crystal; symmetry; system; method; remark; result
AlI* → Al* + I* on Al/Co-terminated CoAl(110) with 5.5 P/nm² preadsorbed; -; A = 0.91 nm²; harmonic transition-state theory on rev-vdW-DF2; this method missed its lab check on clean surfaces' barriers; "log10 of the reverse rate coefficient in s⁻¹ per surface site at 300 °C, for unit coverages of the reacting species 9.1; log10 of the reactive sticking probability at 300 °C 0.0"
molybdenum carbide (MoC); P-6m2, No. 187; indium diffusion by exchange with a vacancy, substituting for C, as a complex with a vacant C site; PBEsol on r2SCAN geometries; not checked against measurements; solute–vacancy binding energy (positive = attractive) 0.48 eV
a-HfO2 (6.7 F/nm²); -; intact adsorbed Cl2, surface coverage 0.84 nm⁻²; r2SCAN on r2SCAN+rVV10 geometries; "one small patch, and a learned potential made the glass; the surface is metastable, as it has a lower form"; vacuum-level shift upon adsorption (vs. the adsorbate-free surface) -0.11 eV
amorphous gallium-zinc oxide (1:1 Ga:Zn); -; Ga atom (bonded to 4 O at 1.82 to 1.88 Å) (the higher in coupling of 2 such), quenched structure 7, no defects; HSE06 on r2SCAN geometries; "such values missed their lab check; a learned potential made the glass"; ⁷¹Ga C_Q 25.1 MHz
magnesium oxide (MgO); Fm-3m, No. 225; magnesium-site hafnium, defect charge +1, spin moment 1 μB, 1×10²⁰ defects per cm³, phonon-electron scattering not included; r2SCAN + T-matrix and Boltzmann transport; "this method missed its lab check on dopants that give free carriers; the defect's scattering is probably a little low; leaves out scattering by the defect's spin or reorientation"; "phonon heat conductivity at a temperature of 200 K 43.6 W/(m K); phonon heat conductivity at a temperature of 400 K 26.5 W/(m K); phonon heat conductivity at a temperature of 600 K 18.4 W/(m K)"
Hf2Si2O5N2 in non-crystalline form; -; reaction Si-O + HBr → Si-Br + H-O of one molecule with one Si-O bond, at one 1.6 Å bond picked for a low transition state and for a low product, with the attacked Si bonded to 3 O and 1 N, and the leaving O to 1 Si and 1 Hf at an angle of 137° to the bond; rev-vdW-DF2 on r2SCAN+rVV10 geometries; "the same calculation in r2SCAN+rVV10 missed its lab check on reaction energies; a learned potential made the glass; other bonds change too; the search is unsure in glasses with a metal; the attacked bond doesn't fully break"; reaction energy ΔE referenced to the isolated molecule and the bare glass, negative if favorable 0.10 eV
adsorbate-free Cu(110) surface; -; ordered monolayer of the amine C8H19N (R-NH2 → RNH2*, R = octyl), 5.58 molecules/nm², 1 per cell; optB88-vdW on rev-vdW-DF2 geometries; "not checked against measurements; noisy by about 0.05 eV"; φ (uncoated substrate) 4.75 eV
rutile GeO2; P42/mnm; Sb on Ge's site next to a vacancy of O, in its lowest form at each charge; r²SCAN; not checked against measurements; "relaxation volume ΔV_rel of the +1 charge state, Fermi energy at the valence band edge 7.4 Å3; relaxation volume at charge +1, Fermi level at the bottom of the conduction band 15.6 Å3; rate of change of the formation energy with equibiaxial tensile strain in (001), charge +1, Fermi level at the top of the valence band -175 meV/%; ∂E_form/∂ε for [100] uniaxial loading with free lateral relaxation, tensile strain positive, charge +1, Fermi energy at the VBM -46 meV/%"
monoclinic Hf0.5Zr0.5O2, space group P21/c, with Sr on 3.12% and W on 3.12% of cation sites; -; stress-free, Hf15Zr15SrWO64 SQS supercell, one configuration; HSE; -; "⟨ε^S⟩, static relative permittivity 19.1; smallest principal component of the clamped static dielectric tensor 15.8; intermediate principal static dielectric constant at constant strain 19.8; largest principal static εr at constant strain 21.7"
the aqueous cleavage of the Si-O bond of Si(OH)3-OAs(OH)2 (a cluster model of arsenic-doped oxide) by H3PO4 with H3O⁺; -; 3 further explicit waters, etchant at 1 mol/L, its parts already together, an alternative to the lowest path found, associative path; r2SCAN-D4/SMD//B3LYP-D4; "this method missed its lab check; a structure keeps a stray imaginary mode"; overall free-energy barrier ΔG‡ (25 °C, largest climb from the reactants or any earlier minimum) 55.9 kJ mol⁻¹
decomposition of SiH2I2* to SiH2I* + I* on Ni/Si-terminated NiSi(111) preloaded with 5.2 I/nm²; -; A = 1.16 nm²; optB88-vdW//rev-vdW-DF2; "the same calculation in rev-vdW-DF2 missed its lab check on clean surfaces' barriers; the layer rearranges into a higher form than its reference, and a lower one may exist; an adsorbed state may be short-lived; the surface itself rearranges"; Ea of the reverse step, with the products adsorbed apart as the reference 1.22 eV
zinc-blende AlAs; F-43m, No. 216; pair made of hydrogen in an interstitial position and a missing arsenic atom, charge +2, atom: Al with 3 As at 2.39 to 2.40 Å, 2.9 Å from the defect; r²SCAN; -; "ground-state partial charge on aluminum from Bader analysis 1.90 e; change in Al Bader charge relative to the perfect crystal -0.09 e"
gaseous LaCl3(PH3); -; name: trichloro(phosphine)lanthanum; G0W0@ωB97X-D3(BJ)//ωB97X-D3(BJ); not checked against measurements; "binding energy of occupied level 1, counted from the highest, with levels of like energy grouped 11.0 eV; binding energy of occupied level 2, counted from the highest, with levels of like energy grouped 11.3 eV; binding energy of occupied level 3, counted from the highest, with levels of like energy grouped 11.8 eV; binding energy of occupied level 4, counted from the highest, with levels of like energy grouped 12.2 eV; binding energy of occupied level 5, counted from the highest, with levels of like energy grouped 15.3 eV; binding energy of occupied level 6, counted from the highest, with levels of like energy grouped 22.4 eV"
Ga solute at the Σ7(21-30)[0001] STGB in hcp Ru; -; one impurity atom per 0.61 nm²; GGA-PBEsol; "only its sign in r2SCAN was checked against measurements; the host has moments that may be an artifact"; ΔW_sep per solute atom (Rice-Wang), solute at the most stable site of either fracture surface, negative for embrittlement -1.25 eV
β-Si3N4(0001) with 6.0 NH2 and 6.0 NH per nm²; -; reaction N-H* + InCp → N-In* + CpH (first ligand exchange), 1.50 nm² cell; r2SCAN+rVV10; this method missed its lab check on barriers; "activation energy from the adsorbed state 1.15 eV; TS energy relative to isolated reactants 0.71 eV; back-reaction barrier from the surface-bound products 0.25 eV; overall barrier height including desorption, max(Ej − Ei) over all states i and later states j 1.37 eV"
O2Si; P42/mnm, No. 136; rutile-type, tension parallel to [110] (other stress components fully relaxed); HSE06 on r2SCAN geometries; "past the first instability in r2SCAN; on a coarse k-mesh that may miss the band edges"; Eg at the highest stress reached with r2SCAN 6.32 eV
amorphous gallium-zinc oxide (2:1 Ga:Zn); -; Ga atom (bonded to 5 O at 1.85 to 2.03 Å), quenched structure 3, no defects; HSE06 on r2SCAN geometries; "such values missed their lab check; a learned potential made the glass"; ⁷¹Ga C_Q -16.1 MHz
reactant complex of the gas-phase ligand exchange Ti(N(CH3)2)3Cp + AlCl3 → Ti(N(CH3)2)3Cl + AlCpCl2; -; S = 0; PBE0-D3(BJ)//ωB97X-D3(BJ); not checked against measurements; H_rel (298 K, separated reactants as zero) -175.7 kJ mol⁻¹
hydroxylated wurtzite ZnO(0001), with 5.6 bridging OH per nm²; -; "reaction O-H* + O-InMe2* → (O)2InMe* + CH4 (later ligand exchange; following O-H* + InMe3 → O-InMe2* + CH4; the grafted In is bonded to one O and one OH of the surface), 1.08 nm² cell"; RPBE//r2SCAN+rVV10; "not checked against measurements; may be largely strain; the polar slab has an unscreened field"; "E_rxn to fully separated products 0.07 eV; reaction energy to the adsorbed products, before desorption 0.26 eV; desorption energy of the gas-phase product -0.19 eV"
rutile O2Sn; P42/mnm, No. 136; pair made of tin-site aluminum and tin-site aluminum, charge -1, spin 1/2, about Cs symmetry, nucleus: Al with 6 O at 1.87 to 2.16 Å, part of the defect, 2.16 Å from the atom with the most spin; DD-PBE0 on HSE06 geometries; the isotropic part lacks core polarization; "²⁷Al isotropic hyperfine coupling constant -10.8 MHz; axial part b of the aluminum-27 hyperfine interaction (A∥ = A_iso + 2b) 0.89 MHz"
sapphire (Al2O3); -; aluminum-site ruthenium, charge +2, spin 3/2, about C3 symmetry, nucleus: O with 3 Al at 1.91 to 2.08 Å and 1 Ru at 1.96 Å, 1.96 Å from the atom with the most spin, mean of 3 alike; PBEsol on HSE06 geometries; -; "a_iso(¹⁷O) -1.11 MHz; uniaxial hyperfine constant b of the oxygen-17 nucleus (A∥ = a + 2b) 2.62 MHz; nuclear quadrupole coupling constant of ¹⁷O -3.08 MHz; local spin population from Voronoi analysis 0.086 electrons"
amorphous indium-zinc oxide (2:1 In:Zn); -; "13 O atoms (those within 4 Å of the defect) at an O vacancy (charge +2; the missing O was bonded to 1 In and 3 Zn; nearest metals Zn at 1.8 Å, Zn at 2.0 Å, In at 2.7 Å, Zn at 2.7 Å and In at 3.3 Å)"; r²SCAN; "not checked against measurements; a learned potential made the glass; without the cell's charged background, about 0.2 eV higher per unit of positive charge"; mean initial-state chemical shift in O 1s binding energy with respect to the same sites in the defect-free host 0.27 eV
amorphous indium-zinc oxide (1:5 In:Zn); -; "O atom (neighbours Zn at 2.07 Å (which has 4 O), In at 2.11 Å (4 O), In at 2.12 Å (4 O), Zn at 2.23 Å (4 O); 2.32 Å from the defect) at an O vacancy (charge +2; the missing O was bonded to 3 In and 1 Zn; nearest metals In at 2.3 Å, In at 2.4 Å, In at 2.7 Å, Zn at 2.8 Å and Zn at 3.2 Å), broadening = 1 eV, energy calibrated to expt. ZnO peak"; r2SCAN with half a core hole; "not checked against measurements; a learned potential made the glass"; "O K-edge absorption cross section at the 1st of 3 peaks 1.15 Mb; O K-edge absorption cross section at the 2nd of 3 peaks 1.08 Mb; oxygen K-edge X-ray absorption cross section at peak 3 of 3 0.47 Mb"
a shorted capacitor of wurtzite Ga0.67Sc0.33N (0001) between Cu(111) electrodes; -; 8 cation planes thick, ordered alloy with zigzag chains of the rarer cation, fcc Cu strained to fit the film, abrupt single-domain model; PBEsol on r2SCAN+rVV10 geometries; the same calculation in HSE06 missed its lab check; "n-type SBH (polarization away from the interface) 1.55 eV; electron barrier Φe at the interface with positive bound polarization charge 1.56 eV; EF − EV at the interface that the polarisation points away from 1.49 eV; Schottky barrier for holes ΦBp (P toward the contact) 1.48 eV"
Pca2_1 Hf0.5Zr0.5O2 (100) slab in vacuum (6 cation layers); -; polar axis c, Hf and Zr in alternating planes, 1×2 cell, bare, doped with 1 Be for Hf and 1 O vacancy per 51 Å² cell, dopants in the outermost cation layer at the face with the lower vacuum level before doping; one-shot HSE06 on r2SCAN+rVV10 orbitals and geometries; not checked against measurements; ΔE_sol per Be, B4 BeO → m-HfO2 0.224 eV per Be
CH2CHCHC adsorbed on the Si-terminated HfSi(210) surface (b < c < a); -; -; r2SCAN+rVV10//rev-vdW-DF2; the same calculation in rev-vdW-DF2 missed its lab check; E_f (vs. CH4(g), H2(g)) 4.39 eV
magnesium zinc selenide (MgZnSe2); P-4m2, No. 115; magnesium-site iridium, atomically ordered alloy; DD-RSH-CAM; -; full width at half maximum of the emission band at 300 K for electron capture at charge +1 0.39 eV
gaseous Cr(CO)5(NH3); -; name: amminepentacarbonylchromium; ωB97M-V//ωB97X-D3(BJ); -; "energy change of the cation on relaxation from the neutral geometry -0.43 eV; E⁻(R_anion) − E⁻(R_neutral) for an anion made of weakly interacting fragments -0.54 eV"
a-InGaZnO4 surface at a coverage of 6.9 OH/nm²; -; band of the antisymmetric Mo-O stretch of O bonded to Mo (one mode per cell) at the reacting site before the step O-MoO2Cl* + H2O → O-MoO2(OH)* + HCl (earlier: MoO2Cl2 binds at O-H and loses Cl as HCl), simulation cell of 1.2 nm²; GGA-PBEsol; "not checked against measurements; one small patch, and a learned potential made the glass; rough, from few k-points"; in-plane IR intensity per cell (x + y) 470 km/mol
the reaction SiH3Cl* → SiH3* + Cl* on Si-terminated tetragonal WSi2(112) precovered with 12.9 O per nm²; -; 1.24 nm² cell; rev-vdW-DF2; "this method missed its lab check on clean surfaces' barriers; the surface itself rearranges; it may split as it lands; may include a further rebuilding of the surface"; activation barrier relative to the adsorbed reactant 1.64 eV
splitting of surface-bound Ta(CH3)2Cl2 into surface-bound Ta(CH3)Cl2 and CH3 on the nitrogen-terminated (10-11) face of the epsilon phase of TaN; -; -; r2SCAN+rVV10//rev-vdW-DF2; "the same calculation in rev-vdW-DF2 missed its lab check; an earlier saddle may be higher"; activation barrier relative to the adsorbed reactant 0.33 eV
gas-phase dissociation Sb(OH)(OiPr)2 → Sb(OiPr)2 + OH; -; -; B2GP-PLYP-D3(BJ)//ωB97X-D3(BJ); not checked against measurements; bond dissociation energy at 0 K 3.82 eV